Computed values

We ran r²SCAN on monoclinic stannic selenite (Sn(SeO3)2) [P21/c] and found that its band edge's slope at 300 K (conduction edge at a fixed lattice) is -0.62 meV/K, its band edge's zero point shift (conduction edge at a fixed lattice) is -264 meV and its band edge's shift at 300 K (conduction edge at a fixed lattice) is -391 meV.
We ran r²SCAN+U on triclinic cobalt pyroborate (Co2B2O5) [P-1] and found that its net moment is 0.0 μB per atom.